Calculations on O substituting for N (next to 1 Al, 2 Ga and 1 In) in InGa5Al2N8 (C222) (1 in 16) with HSE06 yield a calculated widest gap near the Fermi level of 2.594 eV and a calculated gap between filled and empty levels of 0.000 eV.
Calculations on a neutral V_In center (7-fold site) in Ba3Mg2In7 (C2/m, #12) (pure-element reservoirs, 36-atom supercell) with GGA-PBEsol yield a formation energy of 1.1 eV.
With r²SCAN, we obtain for a neutral Si-on-Br antisite in a sheet of Ac2SiBr2 (35-atom cell, from the pure elements) a formation energy of 4.2 eV.
With GGA-PBEsol, we obtain for the (100) surface of In5P3As2 (C2) (18.8 Å film) an ionization potential of 4.4 eV.
Calculations on K2Na2Zn3CdBi2Sb2 (Cm, #8) with LDA (remark: doubtful: it includes the strain energy of another functional's geometry) yield an energy of mixing from KNaCd2BiSb and KNaZn2BiSb in the P3m1 structure of 1.627 meV/atom.
With GGA-PBEsol, we obtain for a Sr_Sc center in ScCuZrSe4 (Imma, #74) (on 1 of 4 sublattice sites) a substitution energy of 1.2 eV.
Calculations on the (11-20) surface plane of Hf2CN4 (P-3m1, #164) (t_film = 8.8 Å) with mTASK yield a calculated band gap of 3.2 eV.
With r2SCAN+D3(BJ), we obtain for an Al_V center in 1T-vanadium diselenide (on 1 of 9 sublattice sites) a substitution energy of 0.6 eV.
Calculations on a Zn_Ag center (next to 6 Ag and 6 Al) in NiAg2Al5 (R3m, #160) (on 1 of 8 sublattice sites) with GGA-PBEsol yield a substitution energy of 0.2 eV.
Calculations on YFeF6 (Fm-3m, #225) with PBEsol+DMFT yield a calculated band gap of 6.0 eV.
Calculations on a Fe_Ni center in Pt5NiP (P4/mmm, #123) (on 1 of 4 sublattice sites) with GGA-PBEsol (remark: doubtful) yield a lattice constant a of 3.858 Å, a lattice constant c of 6.845 Å, a mean distance from the doped site to its 12 nearest neighbours of 2.750 Å and a change in volume per atom of 0.504 %.
With WC, we obtain for Ga4Te5Se (P1) a calculated band gap of 0.8 eV.